Computed values

crystal, space group, system, functional, energy relative to the unstrained cell [meV/atom], "mean in-plane stress, positive in tension [GPa]"
SrCaHf2N4, P4mm, +1.6% biaxial strain in the (001) plane, r²SCAN+D3(BJ), 5.555, 3.438
InGaAl2P4, Cm, "-4.5% biaxial strain in the (001) plane, other dimensions held", GFN1-xTB (tight binding), 53.20, -9.211
ordered Ge0.25Si0.75, Cmcm, -0.75% biaxial strain in the (001) plane, LDA, 1.473, -1.542
ordered In0.2Al0.8Sb, Imm2, "+3% biaxial strain in the (001) plane, other dimensions held", PET-OMAD-S (machine-learned potential), 17.28, 2.878